Computed values

## K2CaSn2S4 (space group C2/m), (100) surface, 19.5 Å film
WC results
ionization energy: 3.9 eV

## Au2CsP (space group Cmcm, no. 63), (110)-oriented surface, slab thickness = 8.7 Å
HSE06 results
ionization energy: 3.7 eV

## Al2GaP3 (space group C222_1, no. 20), (110)-oriented surface, slab thickness = 15.5 Å
r²SCAN results
ionization energy: 5.8 eV

## Co2O7P2 (space group P2_1/c, no. 14), (010)-oriented surface, slab thickness = 9.7 Å
r2SCAN+rVV10 results
remark: not the ground state
ionization energy: 6.3 eV